DFT results

tantalum disulfide (P-6m2, hexagonal) | DFT (LDA) | density of states within about 0.4 eV of the Fermi energy 0.658 states/eV per atom
Au12Pb3Sb (Fmm2, orthorhombic) | DFT (PBEsol) | density of states within about 0.4 eV of the Fermi energy 0.302 states/eV per atom